Computed values

r²SCAN run on Sc5AsP4 (I4/m) finished: interband contribution to ε_2 at 0.5 eV = 2.6, interband contribution to ε_2 at 0.75 eV = 0.58, interband contribution to ε_2 at 1 eV = 4.3, interband contribution to ε_2 at 1.25 eV = 16, interband contribution to ε_2 at 1.5 eV = 16, interband contribution to ε_2 at 2 eV = 14
r²SCAN run on MnIrPdAl (I4̄m2) finished: total magnetic moment per atom = 0.00 Bohr magnetons per atom
r²SCAN run on BiPdO₃ (P2₁/m) finished: elastic stiffness constant C46 = -9.5 GPa
r²SCAN run on K₂BeH₄ (Pnma) finished: E_hull = 0.0 meV atom⁻¹, cohesion energy = 2.50 eV per atom, D_calc = 1.51 g/cm³
r2SCAN+rVV10 run on Na₅AuSe₁₂ (P2₁) finished: E_hull = 0.0 meV atom⁻¹, cohesion energy = 2.92 eV per atom, D_calc = 4.47 g/cm³, formation energy E_f calculated with spin–orbit coupling (SOC) = -0.589 eV per atom
r2SCAN+rVV10 run on Y₆P₂Te₃Se (C2/m) finished: elastic stiffness constant C44 = 79.0 GPa, elastic stiffness constant C55 = 41.3 GPa, elastic stiffness constant C66 = 35.8 GPa, elastic stiffness constant C15 = 17.4 GPa, elastic stiffness constant C25 = -11.3 GPa, elastic stiffness constant C35 = -8.9 GPa
HSE06 run on SrCoPuO₅ (C2/c) finished: calculated E_g = 1.77 eV
HSE06 run on Rb₃K₃CrCl₈ (C2/m) finished: calculated E_g = 3.40 eV
HSE06 run on BiTiGeO6 (P-31c) finished: bandgap calculated with spin–orbit coupling (SOC) = 0.00 eV
r²SCAN run on VBO₄ (I4̄) finished: elastic stiffness constant C16 = 1.1 GPa
r2SCAN+U run on YCu₃(OH)₆Cl₃ (P3̄m1) finished: absolute value of the nuclear quadrupole coupling constant of hydrogen = 0.265 MHz, frequency of the uppermost H NQR line = 0.202 MHz
r²SCAN run on CsNaPuF₆ (P3̄1c) finished: local magnetic moment on Pu = 3.50 Bohr magnetons
r2SCAN shifted to the HSE06 gap run on K₂Tl(HF₂)F₄ (P1̄) finished: refractive index in the long-wavelength limit = 1.50, electronic contribution to the dielectric constant = 2.26, n(589 nm) = 1.52, long-wavelength refractive-index anisotropy = 0.069, birefringence at 589 nm = 0.074, reciprocal dispersive power = 46
r2SCAN+rVV10 run on In₄As₃Te (I4̄2m) finished: nearest-neighbour bond length d(In–As) = 2.66 Å, nearest-neighbour bond length d(In–Te) = 2.92 Å
r²SCAN run on LaPdPb (P6̄2m) finished: elastic shear modulus = 35.4 GPa, Young's modulus = 92.7 GPa, Poisson's ratio ν = 0.31, D_calc = 10 g/cm³, modulus of hydrostatic compression = 80.5 GPa, elastic anisotropy (universal index) = 0.07
r²SCAN run on Ag₃Au₅ (Pmm2) finished: ratio of absorption cross-section to particle volume for a small sphere suspended in water at wavelengths of 400 to 700 nm = 35 μm²/μm³, ratio of absorption cross-section to particle volume for a small sphere suspended in water at wavelengths of 700 to 1350 nm = 0.91 μm²/μm³